Calculated properties

DFT-PBE run on YGa₃O₆ (space group R3, no. 146), -2% biaxial strain in the (0001) plane finished: CBM effective mass = 0.29 m_0
DFT-PBEsol run on SnPt₂S₂Te₃Se, ultrathin sheet, +1.2% uniaxial strain along a shortest lattice vector (remark: doubtful) finished: electron affinity = 4.16 eV
HSE06@PBE run on WMo₃S₈ (space group P6₃/mmc, no. 194) finished: theoretical energy band gap = 1.29 eV
DFT-PBEsol run on Mg₅Cd₃S₈ (space group P-42m, no. 111) finished: hole effective mass mh* harmonically averaged over directions = 0.547 m_0, total energy with respect to the P-4-ordered phase = 0.584 meV/atom
HSE06@PBE run on SnSi₂O₆ (space group C222, no. 21), +1.5% biaxial strain in the (001) plane finished: theoretical energy band gap = 5.17 eV
DFT (LDA) run on AuHg (space group P6₃/mmc, no. 194) finished: density of states within about 0.2 eV of the Fermi energy = 0.242 states/eV per atom, average electron speed at the Fermi level = 11.62 10⁵ m/s
DFT-PBE run on Zr3Fe4Sb2 (space group P-62m), +4.5% uniaxial strain along [11-20], other dimensions held finished: theoretical energy band gap = 0.00 eV
DFT-r2SCAN run on Zr₁₀AlPb₆Sn (space group P-31m, no. 162), +2.25% uniaxial strain along [11-20] finished: density of states within about 0.4 eV of the Fermi energy = 0.576 states/eV per atom, E_strain = 5.617 meV/atom, uniaxial stress σ (positive in tension) = 3.481 GPa
DFT-PBE run on CaCeZr2O7 (space group Imma), +3% biaxial strain in the (100) plane, other dimensions held (remark: doubtful) finished: E_strain = 23.33 meV/atom
DFT-PBE run on LiF finished: cell length a = 4.060 Å, mass density = 2.575 g/cm³, mean nearest-neighbour distance = 2.030 Å [observed: a = 4.02 Å (sodium chloride structure, 298 K), density = 2.6 g/cm³ (rock-salt)]
DFT-r2SCAN run on ScPb₂TaO₆ (space group Pmm2, no. 25), -3% uniaxial strain along [100] finished: CBM effective mass = 0.35 m_0
DFT-PBE run on TaWC₂ (space group P4/mmm, no. 123) finished: Debye temperature from elastic constants = 552.6 K
DFT-PBEsol run on Ga₄B₃P₇ (space group Cm, no. 8), +3% uniaxial strain along [001], other dimensions held finished: hole effective mass mh* harmonically averaged over directions = 0.267 m_0
PET-OMat-S (machine-learned potential) run on HfZr₂VN₄ (space group Pmm2, no. 25) finished: formation enthalpy = -1.58 eV per atom
PET-OMAD-S (machine-learned potential) run on Li₃Ag₃PAs (space group P3m1, no. 156), -0.5% uniaxial strain along [0001] finished: volume per atom = 16.3 A^3/atom
DFT-PBE run on ZrMoSi₄ (space group P2, no. 3) finished: density of states within about 0.4 eV of the Fermi energy = 0.316 states/eV per atom